B1 ScS, -2.25% uniaxial strain along [001], other dimensions held; r2SCAN; mean distance to the nearest neighbour: 2.546 Å; shortest distance from Sc to its first shell of neighbours: 2.546 Å; longest distance from Sc to its first shell of neighbours: 2.604 Å